Calculated properties

When cleavage through a sheet of In on Cu sites in the (111) plane of Cu (Fm-3m) (6.03 In per nm² or 1 per 3 primitive cells of the plane, neutral cell, cut between atomic planes 2.06 Å apart) is calculated with PBEsol on rescaled r2SCAN geometries (remark: not checked against measurements), the relaxed work of separation (both faces together) is 2.10 J/m².